Simulation summary

crystal; space group; method; remark; ΔH_mix relative to AgCuCl2 (P3m1) and NaCuCl2 (P3m1) [meV per atom]
Na2AgCu3Cl6; P31m; PBE+rVV10L; doubtful: it includes the strain energy of another functional's geometry; -3.895